DFT results

Zn₃S₂Se (P31m, No. 157), (10-10) surface plane, film thickness 17.3 Å / LDA (remark: doubtful: it includes the strain energy of another functional's geometry) / surface energy 0.52 J/m2
hexagonal U₃O₈, (10-10) surface plane, film thickness 5.9 Å / r2SCAN (remark: doubtful: it includes the strain energy of another functional's geometry) / surface energy 0.90 J/m2
Nb₄N₅ (I4/m, No. 87), (100) surface plane, film thickness 3.4 Å / HSE06 (remark: doubtful: it includes the strain energy of another functional's geometry) / surface energy 1.82 J/m2
Cu₂GeSe₃ (Cmc2₁, No. 36), (100) surface plane, film thickness 11.7 Å / HISS (remark: doubtful: it includes the strain energy of another functional's geometry) / surface energy 0.20 J/m2
NaCd₂InS₄ (I-42m, No. 121), (100) surface plane, film thickness 15.1 Å / HISS (remark: doubtful: it includes the strain energy of another functional's geometry) / surface energy 0.61 J/m2
TiRh2Sn (I4/mmm), (100) surface, 6.1 Å film / PBEsol / surface energy 2.12 J/m2
Sc₄Pt₂AgZn (R-3m, No. 166), (11-20) surface plane, film thickness 7.0 Å / r2SCAN / surface energy 1.28 J/m2
VP (I4₁md, No. 109), (110) surface plane, film thickness 13.3 Å / PBEsol / surface energy 2.51 J/m2
Sc3BC3 (P4/mmm), (110) surface, 4.7 Å film / r2SCAN+rVV10 / surface energy 1.43 J/m2
Mg₃SnSe₄ (I-42m, No. 121), (100) surface plane, film thickness 6.1 Å / MS0 (remark: doubtful: it includes the strain energy of another functional's geometry) / surface energy 0.70 J/m2
LaNiBi (F-43m), (110) surface, 11.7 Å film / HSE06 (remark: doubtful: it includes the strain energy of another functional's geometry) / surface energy 0.95 J/m2
MgInBi (F-43m, No. 216), (110) surface plane, film thickness 7.4 Å / WC (remark: doubtful: it includes the strain energy of another functional's geometry) / surface energy 0.56 J/m2
V4MoMn5 (P4/mmm), (110) surface, 8.1 Å film / PET-OMat-S (machine-learned potential) / surface energy 2.83 J/m2
AlBP₂ (Pmn2₁, No. 31), (100) surface plane, film thickness 15.5 Å / MACE-MPA-0 (machine-learned potential) / surface energy 0.39 J/m2
PtPS (P2₁3, No. 198), (110) surface plane, film thickness 8.2 Å / rev-vdW-DF2 (remark: doubtful: it includes the strain energy of another functional's geometry) / surface energy 0.90 J/m2
SrAuAg (P-6m2, No. 187), (11-20) surface plane, film thickness 4.7 Å / PBEsol / surface energy 0.87 J/m2
PtAuSn4 (P4/mmm), (101) surface, 3.8 Å film / r2SCAN / surface energy 0.50 J/m2
NaLiTe (Pnma), (010) surface, 4.6 Å film / rSCAN (remark: doubtful: it includes the strain energy of another functional's geometry) / surface energy 0.39 J/m2
Zr2NiCu (P21/m), (010) surface, 4.1 Å film / mBEEF (remark: doubtful: it includes the strain energy of another functional's geometry) / surface energy 1.72 J/m2
MgScZr₂ (Pmm2, No. 25), (110) surface plane, film thickness 7.7 Å / PBEsol / surface energy 1.43 J/m2
CdZnS₂ (Pmn2₁, No. 31), (100) surface plane, film thickness 5.9 Å / PBEsol / surface energy 0.43 J/m2
Rb2TeSe2 (Cmc21), (110) surface, 19.0 Å film / r2SCAN / surface energy 0.20 J/m2
La₂Sb (P4/nmm, No. 129), (101) surface plane, film thickness 8.2 Å / PBEsol / surface energy 1.02 J/m2
Pb₄SnSSe₄ (C2/m, No. 12), (110) surface plane, film thickness 8.1 Å / r2SCAN+SOC (remark: doubtful: it includes the strain energy of another functional's geometry) / surface energy 0.33 J/m2
Ca2Ni (Pnma), (010) surface, 9.9 Å film / HSE06 (remark: doubtful: it includes the strain energy of another functional's geometry) / surface energy 0.70 J/m2
BaAsF (C2/m), (010) surface, 4.5 Å film / rev-vdW-DF2 (remark: doubtful: it includes the strain energy of another functional's geometry) / surface energy 0.47 J/m2
BeZn₂S₃ (Imm2, No. 44), (010) surface plane, film thickness 16.5 Å / PBEsol / surface energy 0.57 J/m2
Hf₃IrAu₂Al₃ (P-62m, No. 189), (10-10) surface plane, film thickness 11.6 Å / PET-OMAD-S (machine-learned potential) / surface energy 1.94 J/m2
Nb₂Si (I4/mcm, No. 140), (100) surface plane, film thickness 6.1 Å / HSE06 (remark: doubtful: it includes the strain energy of another functional's geometry) / surface energy 3.28 J/m2
MgCoO₃ (R-3, No. 148), (0001) surface plane, film thickness 4.5 Å / PET-OMat-S (machine-learned potential) / surface energy 0.96 J/m2
TlNiGaF₆ (P312, No. 149), (11-20) surface plane, film thickness 5.2 Å / r2SCAN+rVV10 (remark: doubtful: it includes the strain energy of another functional's geometry) / surface energy 0.57 J/m2
MnP-type RhSb, (001) surface plane, film thickness 6.3 Å / LDA (remark: doubtful: it includes the strain energy of another functional's geometry) / surface energy 1.18 J/m2